Computed values

Formula  Space group  Case  Theory  Remark  Result
ordered Cd0.8Hg0.2S0.6Te0.4  Cm, #8  Se dopant on a Te site (SeTe) (next to 2 Cd and 2 Hg), 1 of 6 replaced  HSE06 hybrid DFT  -  theoretical widest gap near the Fermi level 1.042 eV; theoretical gap between filled and empty levels 1.042 eV
Al4CuIr3  P4/mmm, #123  neutral N interstitial defect (N_{i}), 32 atoms/cell  r²SCAN+D3(BJ)-ATM  doubtful: the average over energy may be far from the value at the Fermi level itself, and can even change the other way  density of states within about 0.4 eV of the Fermi level 0.190 states/eV per atom